| compound | system | method | remark | ¹⁷O C_Q [MHz] | asymmetry parameter of the nuclear quadrupole interaction |
|---|---|---|---|---|---|
| InGaZnO₄ (amorphous, quench rate = 270 K/ps) | O atom (bonded to 1 In, 1 Ga and 2 Zn at 1.90 to 2.15 Å), pristine, quenched model 6 | r²SCAN | such values missed their lab check; a learned potential made the glass | 4.17 | 0.52 |